We ran PET-OMat-S (machine-learned potential) on Au4InBi (R3) (remark: without LO-TO splitting) and found that its top zone-centre optical mode is 164 cm⁻¹.